Y2CrAgC [P4/mmm], Mg substituting for Ag, 1 in 6 | r2SCAN | density of states within about 0.4 eV of the Fermi energy 0.409 states/eV per atom | spin polarization ratio near the Fermi energy -7.78 % | M_tot per cell 15.12 μ_B | maximum site-projected spin moment 2.502 μ_B